First-principles data

Compound	Space group	System	Theory	Result
GeSe	Pmmn	-	DFT-r2SCAN	bulk modulus divided by modulus of rigidity 1.33; longitudinal sound velocity 3.16 km/s; transverse elastic wave velocity v_t 1.94 km/s; Debye velocity 2.14 km/s; Debye temperature (Θ_D) 222 K; theoretical minimum κ_L 0.47 W/(m·K)
YIrP	P213	193Ir Mössbauer spectrum	DFT-r2SCAN	chemical isomer shift of Ir relative to iridium metal 0.70 mm/s